First-principles data

Compound, Symmetry, Case, Method, Remark, Result
C22H18N4O6S2, P2_1/c, -, r2SCAN+D3(BJ)-ATM, -, hole mass (harmonic mean over directions) 4.310 m_e
BaZrV2O8, P-3m1, -, AM05, doubtful, hole mass (harmonic mean over directions) 2.090 m_e
C6H10N4O, P-1, -, rVV10, doubtful, hole mass (harmonic mean over directions) 4.839 m_e
Ag1 As2 Ba2 Li1, P-6m2, -, N12, -, hole mass (harmonic mean over directions) 0.087 m_e; shear modulus (Hill average) 29.23 GPa; Young's modulus (Hill average) 71.18 GPa; elastic constant C11 93.20 GPa; elastic constant C12 23.93 GPa
Ag1 B1 C4 N4, P-43m, pressure: 6 GPa, TASK, doubtful, hole mass (harmonic mean over directions) 3.384 m_e
Mg1 S3 Ti1, C2/c, in the MgSiS3 lattice, DFT-PBEsol, -, hole mass (harmonic mean over directions) 1.219 m_e
Li5 P1 Se1, P4/mmm, in the Li5PS lattice, MS2, -, hole mass (harmonic mean over directions) 0.475 m_e
Kr, Fm-3m, at 8 GPa, r2SCAN+D3(BJ), doubtful, hole mass (harmonic mean over directions) 0.960 m_e
C4 O2 Se4, P2_1/c, in the C4O2S4 lattice, r2SCAN+D3(BJ), -, hole mass (harmonic mean over directions) 2.178 m_e
Mg2 S4 Si1, P-3m1, [11-20] axis strained uniaxially by -1%, r2SCAN+D3(BJ), -, hole mass (harmonic mean over directions) 1.705 m_e
Ba1 Cl1 S1, C2/m, -, WC, doubtful, hole mass (harmonic mean over directions) 2.337 m_e
Al5 As3 In1 Sb3, P3m1, -, DFT-PBEsol, -, hole mass (harmonic mean over directions) 0.167 m_e; shear modulus (Hill average) 30.99 GPa; Young's modulus (Hill average) 79.07 GPa; elastic constant C11 105.0 GPa; elastic constant C12 37.40 GPa
Cd7HgS6Se2, P3m1, -, TPSS, -, hole mass (harmonic mean over directions) 0.255 m_e
ordered InP0.2As0.8, Imm2, -, LAK, -, hole mass (harmonic mean over directions) 0.132 m_e
ordered Mg0.2Cd0.8S0.6Te0.1Se0.3, Pm, pressure: 2 GPa, DFT (r2SCAN), -, hole mass (harmonic mean over directions) 0.528 m_e
alpha-CF4, C2/c, at 3 GPa, r2SCAN+D4, doubtful, hole mass (harmonic mean over directions) 7.055 m_e
Cl1 H1 S1 Ti1, R3m, -, TM, -, hole mass (harmonic mean over directions) 1.053 m_e
zircon-type ScPO4, I4_1/amd, [100] axis strained uniaxially by +0.8%, mBJ, doubtful, hole mass (harmonic mean over directions) 3.284 m_e
In3 S6 Sc1, R32, ordered R32 structure with 50% unlike-atom pairs, DFT-PBEsol, doubtful, hole mass (harmonic mean over directions) 0.854 m_e
Bi3 Nb1 O7, C222_1, -, DFT-PBEsol, doubtful, hole mass (harmonic mean over directions) 1.196 m_e
F6 Ga1 K2 Li1, Fm-3m, pressure: 5 GPa, DFT-PBEsol, doubtful, hole mass (harmonic mean over directions) 2.384 m_e
Ag2 O3 Se1 Si1 Sr1, P1, -, DFT (LDA), -, hole mass (harmonic mean over directions) 0.647 m_e
Bi1 Br1 Ca1 Se2, C2/m, -, DFT (r2SCAN), -, hole mass (harmonic mean over directions) 1.777 m_e
C4H6N2Se4, P-1, pressure: 1 GPa, r2SCAN+D3(BJ), doubtful, hole mass (harmonic mean over directions) 1.490 m_e